Simulation summary

At the RPBE level, S substituting for Cu at the coincidence interface of Al-terminated θ-CuAl2(001) with Ta-terminated WC-type TaN(0001) (one solute atom per 1.08 nm², matched at 3:15 surface cells, rotated by 15°, TaN strained by 0.1% and -3.7%) (remark: not checked against measurements; an idealized interface, with no sites tried inside the TaN; the solute relaxes over 1 Å off that site) shows a segregation energy from its most stable form, off the lattice sites beside an empty Cu site, in bulk CuAl2 (negative if bound) (most stable site) of -1.31 eV. According to r2SCAN+rVV10, substitutional Cl on the Cu site at the coincidence-site-lattice interface between Al-terminated θ-CuAl2(001) and bilayer graphene (1 solute per 1.08 nm², 3:20 surface-cell coincidence, twist 15°, graphene strain 3.5% and -0.4%) (remark: not checked against measurements; an idealized interface, with no sites tried inside the graphene; the solute relaxes over 1 Å off that site) has a segregation energy from its most stable form, off the lattice sites beside an empty Cu site, in bulk CuAl2 (negative if bound) (most stable site) of -2.46 eV.